Mg₃PtAg₂ (space group P3̄m1, trigonal) by r2SCAN => imaginary part of the interband dielectric function at 3 eV 5.9, imaginary part of the interband dielectric function at 5 eV 3.1
BaCu₁₂Si₆ (space group R3̄m, rhombohedral) by r2SCAN => imaginary part of the interband dielectric function at 0.5 eV 105, imaginary part of the interband dielectric function at 0.75 eV 57, imaginary part of the interband dielectric function at 1 eV 34, imaginary part of the interband dielectric function at 1.25 eV 23, imaginary part of the interband dielectric function at 1.5 eV 19, imaginary part of the interband dielectric function at 2 eV 18
InZr4Te8 (space group R-3m) by r²SCAN+rVV10 => imaginary part of the interband dielectric function at 3 eV 7.1, imaginary part of the interband dielectric function at 5 eV 9.6
NiSi (space group C2/m, monoclinic) by r2SCAN => imaginary part of the interband dielectric function at 3 eV 13, imaginary part of the interband dielectric function at 5 eV 12